First-principles data

| Compound | Symmetry | Theory | Formation enthalpy [eV per atom] |
|---|---|---|---|
| CaPbSe2 | R-3m | DFT-PBEsol | -1.27 |